1. monoclinic zirconia, Ta_Zr-H_i complex, charge +1, spin 1/2, about C1 symmetry, nucleus: Ta with 7 O at 2.06 to 2.20 Å and 1 H at 2.36 Å, part of the defect and with the most spin: DD-PBE0 on HSE06 geometries (remark: transition-metal guests' couplings missed their lab check; this charge is never the stable one; much of the isotropic part may be the PAW potential's error; the PAW potential made test molecules' isotropic parts too large; the orbital term is left out, and may be large; the isotropic part lacks core polarization) isotropic hyperfine interaction parameter for tantalum-181 -509 MHz
2. ferroelectric orthorhombic hafnium oxide, Ta_Hf defect, charge -1, spin 1, about C1 symmetry, nucleus: Ta with 7 O at 2.12 to 2.31 Å, part of the defect and with the most spin: HSE06 (remark: transition-metal guests' couplings missed their lab check; much of the isotropic part may be the PAW potential's error; the PAW potential made test molecules' isotropic parts too large; the electron may be partly the host's own; the orbital term is left out, and may be large; the isotropic part lacks core polarization; in a test radical the isotropic part was over 25% off the all-electron value) isotropic hyperfine interaction parameter for tantalum-181 -461 MHz